First-principles data

formula, system, method, remark, IR intensity per cell with the field normal to the surface [km/mol]
amorphous SiO2 surface with 4.1 OH groups per nm², "band of the Si-O stretch of OH bonded to Si (mixed with the motion of the slab's own bonds; one mode per cell) at the reacting site after the step O-H* + SiPh(OMe)3 → O-SiPh(OMe)2* + MeOH, A_cell = 1.5 nm²", rev-vdW-DF2, "not checked against measurements; one small patch, and a learned potential made the glass; the product may have lower forms", 25